Computed values

Q: What does r²SCAN+rVV10 give for Ge2SiAs3 (C2/m)?
A: The K/G is 1.37, the vl is 3.73 km s⁻¹, the shear-wave speed cs is 2.27 km s⁻¹, the average sound speed v_avg is 2.50 km s⁻¹, the TD is 261 K and the minimum phonon thermal conductivity is 0.56 W/mK.

Q: What does r²SCAN+rVV10 give for Zr2Te3 (P21/m)?
A: The imaginary dielectric function ε2 (interband only) at 0.5 eV is 51, the imaginary dielectric function ε2 (interband only) at 0.75 eV is 38, the imaginary dielectric function ε2 (interband only) at 1 eV is 20, the imaginary dielectric function ε2 (interband only) at 1.25 eV is 9.7, the imaginary dielectric function ε2 (interband only) at 1.5 eV is 8.1 and the imaginary dielectric function ε2 (interband only) at 2 eV is 8.7.

Q: What does HSE06 hybrid DFT give for K4CeAc3S8 (R-3m)?
A: The calculated energy gap is 3.3 eV.

Task: estimate the r²SCAN+U result for TlMnPuBr6 (P-31c).
Answer: shortest Mn–Br bond length 2.72 Å, shortest Pu–Br bond length 2.89 Å and shortest Tl–Br bond length 3.32 Å

Q: What does r2SCAN meta-GGA give for Fe2CoPd3 (Cmmm, #65)?
A: The unscreened intraband plasma energy is 6.14 eV, the smallest principal Drude plasma energy ħω_p is 5.81 eV, the −ε′/ε″ (633 nm) is 0.29, the solar absorptance of an opaque sample is 34 %, the visible light transmission (VLT) through a 10 nm film is 19 % and the width of the photon-energy range with hyperbolic dispersion is 0.00 eV.

Task: estimate the r²SCAN shifted to the HSE06 gap result for Na2MgO2 (P21/c, #14).
Answer: static refractive index n(0) 1.62, electronic dielectric constant 2.61, refractive index n (λ = 589 nm) 1.65, optical anisotropy Δn in the long-wavelength limit 0.011, optical anisotropy Δn (589 nm) 0.012 and νd 25

Q: What does r2SCAN meta-GGA give for Zr2Pt2Zn3 (C2/m, #12)?
A: The C11 is 214 GPa, the C12 is 126 GPa, the C13 is 101 GPa, the C22 is 240 GPa, the C23 is 114 GPa and the C33 is 205 GPa.

Task: estimate the r²SCAN+rVV10 result for Rb2Ag2SrI6 (C2/m, #12).
Answer: electric field gradient Vzz at Sr 2.09 ×10²¹ V/m², EFG asymmetry parameter η at the Sr site 0.92, Sr quadrupolar coupling magnitude 15.4 MHz and highest nuclear quadrupole resonance frequency of strontium 2.39 MHz